5H-CaAlSi in P-6m2 by DFT (r2SCAN) -> K0 59 GPa
C14H4Cl2N2O6 in P21/c by hybrid DFT (HSE06) -> calculated bandgap energy 3.16 eV
NaAl(CO3)(OH)2 in Imma by hybrid DFT (HSE06) -> calculated Eg^dir 7.26 eV, calculated band gap with SOC 7.06 eV
Ti3Au2Ga in P4/mmm by DFT (r2SCAN) -> absorptive part of the interband relative permittivity at 0.5 eV 52, absorptive part of the interband relative permittivity at 0.75 eV 41, absorptive part of the interband relative permittivity at 1 eV 27, absorptive part of the interband relative permittivity at 1.25 eV 23, absorptive part of the interband relative permittivity at 1.5 eV 20, absorptive part of the interband relative permittivity at 2 eV 16
Y6Rh5Au in Cmmm by DFT (r2SCAN) -> DOS at the Fermi level (SOC included) 0.53 per eV per atom
Cu3Au8Zn2 in Cmmm by DFT (r2SCAN) -> DOS at the Fermi level (SOC included) 0.25 per eV per atom
La10Sn3P3 in P-62m by DFT (r2SCAN) -> enthalpy of formation -0.99 eV per atom
WNiPt in Imm2 by DFT (r2SCAN) -> DOS at the Fermi level 0.54 per eV per atom
BaRh3 in R-3m by DFT (r2SCAN) -> reflectance at a wavelength of 450 nm 57 %, reflectance at a wavelength of 550 nm 61 %, reflectance at a wavelength of 633 nm 61 %, reflectance at a wavelength of 650 nm 62 %
CrTi3S6 in P-31c by DFT (r2SCAN) -> average volume per atom 17.7 Å³ per atom
Sc6GeTe2 in Pnma by DFT (r2SCAN) -> average volume per atom 23.0 Å³ per atom
YSb2 in Cmce by r2SCAN+rVV10 -> (ρλ)_max (worst transport axis) 137 ×10⁻¹⁶ Ω m²